Calculated properties

Formula; Space group; Case; Functional; Remark; Result
NaLaSe2; No. 166; neutral lanthanum-site vacancy, supercell of 52 atoms; vdW-DF-C09; -; "calculated max. energy gap near E_F 1.998 eV; calculated ε(lowest unoccupied) − ε(highest occupied) 0.020 eV"
Ti2MnFePt2Ga2; P-4m2; V substituting for Mn, 1 in 4; GGA-PBEsol; -; "unit cell dimension a 4.250 Å; length of lattice vector c 6.038 Å; average nearest-neighbor distance at the 8-coordinate dopant site 2.660 Å; change in cell volume per atom 1.042 %"
ordered Cd0.25Zn0.75S0.75Te0.25; No. 8; -; GGA-PBEsol; -; "VRH shear modulus G 24.29 GPa; Young's modulus (Voigt–Reuss–Hill average) 64.36 GPa; isotropic Poisson ratio (VRH) 0.325; v_L (polycrystal) 4.370 km s⁻¹; transverse sound velocity v_t of the polycrystalline aggregate 2.225 km s⁻¹"
CaRuSn; -; slab model of the (100) surface, film thickness ~9 Å, plane indexed on the ordered lattice, Cd replacing the outermost Ca atoms; GGA-PBEsol; doubtful: a label or description may not fit the structure that was computed; WF 4.3 eV
Sb2AsS2; No. 12; gallium replacing arsenic, 10% Ga substitution; r2SCAN+rVV10; -; "unit cell dimension a 10.93 Å; lattice constant b 3.975 Å; length of lattice vector c 12.52 Å; average nearest-neighbor distance at the 3-coordinate dopant site 2.561 Å; change in cell volume per atom 0.742 %"
AlB7Sb8; No. 44; -; LDA; -; electron effective mass m* 0.22 m_0
Sc4Pt2CuZn; -; slab model of the (11-20) surface, film thickness ~9 Å, {110}-oriented with respect to the parent cubic axes, Au in place of the outermost Cu; WC; -; WF 3.1 eV
Hf2TiNbN4; No. 119; -; MACE-MPA-0 (machine-learned potential); -; min. optical phonon freq. at Γ (imag. as negative) 83.94 cm-1
La3Ga3Al; No. 2; neutral lanthanum-site vacancy (next to 2 Al, 6 Ga and 4 La), relative to the pure elements, supercell of 28 atoms; GGA-PBEsol; -; formation energy 2.7 eV
W4Ir5Zn; No. 123; -; BEEF-vdW; -; N(E) within ~0.2 eV of E_F 0.433 states/eV per atom
SrSiAs2; No. 122; (110) surface, 10.1 Å slab; GW (G0W0@r2SCAN); -; calculated bandgap 2.4 eV
monoclinic Pt3Si; -; (010) surface, 11.7 Å slab; HSE06; -; WF 5.2 eV
SrMg2Cu2Sn2; No. 166; silver replacing magnesium, on 1 of 8 sublattice sites; SG4; doubtful: it includes the strain energy of another functional's geometry; energy of substitution 0.2 eV
ordered K0.5Rb0.5CdIrCl6; No. 5; -; PET-OMAD-S (machine-learned potential); -; "VRH shear modulus G 7.01 GPa; Young's modulus (Voigt–Reuss–Hill average) 18.60 GPa; maximum zone-centre vibrational frequency of the computational cell 328.4 cm-1; E_mix (ref. RbCdIrCl6 and KCdIrCl6, both P312) 0.957 meV/atom; isotropic Poisson ratio (VRH) 0.326; v_L (polycrystal) 2.686 km s⁻¹"
TaCuZn2; Cmmm; -; HSE06; -; calculated bandgap 0.0 eV
BaAg2Al; No. 194; (10-10) surface, 4.0 Å slab; r²SCAN; -; "avg. NN distance r_NN 2.845 Å; separation of the film's two opposite outermost atomic planes 2.724 Å; shortest interatomic distance d_min 2.695 Å"
YbFe4Ge2; No. 136; -; rMS-RPBEl; 4f moments left out; total magnetic moment per atom 1.0 Bohr magnetons per atom
BaPdIn; No. 189; (10-10) surface, 6.7 Å slab; HSE06; doubtful; N(E) within ~0.2 eV of E_F 0.482 states/eV per atom
HfZr5O6; No. 189; -; r²SCAN; -; formation energy from the elements -2.9 eV/atom
LaYMg4Cd2; P4/mmm; -; vdW-DF-cx; -; N(E) within ~0.4 eV of E_F 0.447 states/eV per atom
ordered PbCdS1.5Te0.5; No. 8; (010) surface, 8.2 Å slab; HSEsol+SOC; -; VBM depth below vacuum 5.4 eV
Ba3Ga2; C2/c; (110) surface, 6.1 Å film; r2SCAN+SOC; doubtful: it includes the strain energy of another functional's geometry; surface formation energy 0.3 J m⁻²
In2SnMoO8; Cmmm; neutral Mo-on-In antisite, 24-atom cell; HSE06; doubtful; calculated max. energy gap near E_F 1.443 eV
Mn2CuAs2O8; No. 2; (001) surface, 18.5 Å slab; r2SCAN+rVV10; -; VBM depth below vacuum 5.8 eV